the reaction AlH3* → AlH2* + H* on Pt(111) was studied in harmonic transition-state theory on RPBE//rev-vdW-DF2, where its 200 °C forward rate constant, log10(k/s⁻¹) equals 13.0, its 300 °C forward rate constant, log10(k/s⁻¹) equals 13.1, its 400 °C forward rate constant, log10(k/s⁻¹) equals 13.1 and its common logarithm of the reaction probability per molecule striking the surface from the gas at 300 °C equals 0.0.

An O atom (bonded to 2 In and 1 Zn; 3.60 Å from the defect) at an O vacancy holding one H (charge -1; as H on metal; the missing O was bonded to 2 In, 1 Ga and 1 Zn; nearest metals Zn at 2.0 Å, Ga at 2.1 Å, In at 2.3 Å, In at 2.5 Å and In at 3.2 Å) in amorphous In-Ga-Zn-O (In:Ga:Zn = 3:1:1) was studied in LAK on r2SCAN geometries (remark: such values missed their lab check; a learned potential made the glass; it may ionize in a larger cell; metals trap two of the electrons, and in HSE06 such forms are almost never as stable as charge +1; the sign means little, as η is near 1), where its ¹⁷O QCC (C_Q) equals -2.14 MHz.

an Mg atom inserted into amorphous ZrSiO₄ (Fermi level at mid-gap) was studied in PBEsol on r2SCAN geometries (remark: not checked against measurements; a learned potential made the glass), where its ground-state charge state equals 2 e.

Within r²SCAN, an N vacancy plus H close to the interface between Si₃N₄ and a polar face of GaN (5.1 Å into the amorphous Si3N4 from interface 1, the Ga face, (0001), of GaN against Si3N4) (remark: one site in one model; includes a wider rearrangement of the stack; the passivant doesn't stay bonded at the defect; its rebonding leaves an atom further out short of a bond; its depth differs with its charge; not checked against measurements) is found to have a H binding energy (positive if bound) relative to interstitial H 1.8 Å into amorphous Si₃N₄, Fermi level at mid-gap of GaN of -0.36 eV and an energy gained by binding H, relative to interstitial H 1.8 Å into a-Si₃N₄, for EF at the GaN conduction-band edge of 0.04 eV.

Within GGA-PBEsol, the band of the scissor of SiH2 bonded to two O (mixed with the Si-O stretch of O bonded to Ga and Si; one mode per cell) at the reacting site after the step O-SiH3* + H2O → O-SiH2(OH)* + H2 (earlier: SiH3(NiPr2) binds at O-H and loses NiPr2 as HNiPr2) on amorphous InGaZnO4 with 6.9 OH per nm² (1.2 nm² cell) (remark: not checked against measurements; one small patch, and a learned potential made the glass; the product may have lower forms) is found to have an IR intensity per cell with the field normal to the surface of 6.2 km/mol.

Interstitial Fe in TiB2 [P6/mmm] was studied in RPBE on r2SCAN geometries (remark: not checked against measurements; may not be converged with the cell's size), where its solution energy of Fe relative to bulk Fe equals 7.51 eV.

Al on Ge's site next to N on O's site in rutile GeO2 [P42/mnm] (charge +1, spin 1/2, about C1 symmetry, nucleus: Ge with 5 O at 1.84 to 1.92 Å and 1 N at 1.94 Å, 1.94 Å from the atom with the most spin) was studied in DD-PBE0 on HSE06 geometries (remark: this charge is never the stable one; the sign means little, as η is near 1), where its ⁷³Ge NQCC (eQV_zz/h) equals -24.0 MHz.

The reaction Ta-N + CH3OH → Ta-OCH3 + H-N of one molecule with one Ta-N bond in amorphous Ta3N5 (at the bond with the lowest transition state found) was studied in r2SCAN+rVV10 (remark: barely checked against measurements; a learned potential made the glass; probably about 0.2 eV too low, to judge by coupled cluster on molecules; the search is unsure in glasses with a metal; the molecule may have easier ways to react; the attacked bond doesn't fully break; includes the molecule's move from another atom, where it may react more easily), where its barrier to reaction from the molecule's energetically most favourable state beside the bond equals 0.53 eV.

Within PBEsol ΔSCF on HSE06 geometries, an O atom (bonded to 1 Al at 1.76 Å and 2 Zr at 2.00 to 2.39 Å; 2.1 Å from the defect's centre; 0.4 Å into the amorphous ZrO2 from the interface) at an O vacancy (charge +1; spin moment 1 μB; 0.5 Å into the amorphous Al2O3 from the interface) in a stack of amorphous ZrO2 on amorphous Al2O3 (remark: atoms' shifts narrowly missed their lab check; one small model of the interface) is found to have an initial-state O 1s binding energy shift relative to the same atom in the defect-free structure of 0.25 eV and a final-state term of ΔEB(O 1s) relative to the same atom in the defect-free model of -0.01 eV.

Within HISS, interstitial O near the interface of amorphous HfO2 on amorphous SiO2 (2.1 Å into the amorphous HfO2 from interface 2, bonded to 1 Hf + 1 Si at charge 0, bonded to 2 Hf + 1 Si at charge -2) (remark: one site in one model; the defect moves or rebonds away from this site; its depth differs with its charge; the same calculation in HSE06 missed its lab check) is found to have a (0/-2) charge transition level above the VBM of amorphous HfO₂ of 2.40 eV.

Mg diffusion in fcc Rh along the Σ3 (112) symmetric tilt grain boundary with tilt axis [1-10] was studied in GGA-PBEsol (remark: the same calculation in r2SCAN missed its lab check), where its segregation energy relative to the most stable site in bulk Rh (negative = favourable) equals -0.23 eV.

Within ωB97X-D3(BJ), an intermediate of the gas-phase ligand exchange Rh(EtCp)(CO)2 + Al(CH3)3 → Rh(CH3)(CO)2 + Al(EtCp)(CH3)2 (singlet, with both the old and the new bonds) is found to have a distance between the Al and C atoms that become bonded in the reaction of 2.13 Å and a Mayer bond index of the Al-C bond that the reaction creates of 0.79.

MoO₂Cl₂ adsorbed on the clean adatom–rest-atom reconstructed Si(111)-(2×2) surface (coverage 0.65 per nm², reacted: split into MoO2Cl (on Si) and Cl (on Si), 1 Mo-Cl bond opened) was studied in ωB97M-V//r2SCAN+rVV10 (remark: the same calculation in r2SCAN+rVV10 missed its lab check; other products may be lower), where its reactive adsorption energy from the gas (negative if exothermic) equals -4.86 eV.

Within r2SCAN with HSE06 band edges, Ag on Al's site in Ga3AlP4 [P-43m] (an ordered alloy, in the growth that favours it most, with chemical potentials relative to the elements of 0 eV for Ag and -1.42 eV for Al) (remark: not checked against measurements) is found to have a defect formation energy at the valence band maximum (q = 0) of 2.29 eV, a defect formation energy at the valence band maximum (q = -1) of 2.85 eV, a defect formation energy at the valence band maximum (q = -2) of 3.90 eV and a defect formation energy with EF halfway between the VBM and CBM of 1.61 eV.

The vacancy-Sc pair (V_Ga–Sc_Ga) in hexagonal gallium(III) nitride (charge -1, spin 1, about Cs symmetry, nucleus: Ga with 4 N at 1.88 to 1.97 Å, 3.85 Å from the atom with the most spin) was studied in HSE (remark: the isotropic part lacks core polarization), where its ⁶⁹Ga A-tensor eigenvalue of least magnitude equals -4.17 MHz, its middle principal value of A(⁶⁹Ga) by magnitude equals -4.68 MHz and its ⁶⁹Ga principal hyperfine coupling constant (largest in magnitude) equals -4.87 MHz.

Within r²SCAN, an O atom (bonded to 4 Zn at 1.90 to 2.00 Å) in amorphous In-Zn mixed oxide with a molar In-to-Zn ratio of 1:2 (defect-free, quenched sample 7) (remark: such values missed their lab check; a learned potential made the glass; the sign means little, as η is near 1) is found to have a ¹⁷O QCC (C_Q) of -1.40 MHz and an EFG asymmetry parameter η of 0.95.